First-principles data

Within r2SCAN on HSE06 geometries, interstitial Zn in diamond-cubic Ge in Fd-3m (at the measured lattice, charge +1, spin 1/2, about Td symmetry) (remark: probably depends on the cell's size) is found to have a combined contribution of all germanium atoms to the net spin magnetisation of 0.77 electrons and a combined contribution of all zinc atoms to the net spin magnetisation of 0.23 electrons.
Vanadium (V, which isn't a vacancy) on Si's site in zinc-blende SiGe in F-43m (an ordered alloy, charge -1, spin 1, about Td symmetry) was studied in DD-PBE0 on HSE06 geometries, where its combined contribution of all germanium atoms to the net spin magnetisation equals -0.13 electrons, its combined contribution of all silicon atoms to the net spin magnetisation equals -0.02 electrons and its combined contribution of all vanadium atoms to the net spin magnetisation equals 2.15 electrons.
The Ge_Zr-V_O complex in monoclinic zirconium(IV) oxide (net charge +1, electron spin 1/2, host O site with 3 bonds to Zr averaging 2.09 Å, symmetry close to C1) was studied in r2SCAN on HSE06 geometries (remark: this charge is never the stable one), where its combined contribution of all germanium atoms to the net spin magnetisation equals 0.46 electrons, its combined contribution of all oxygen atoms to the net spin magnetisation equals 0.49 electrons and its combined contribution of all zirconium atoms to the net spin magnetisation equals 0.05 electrons.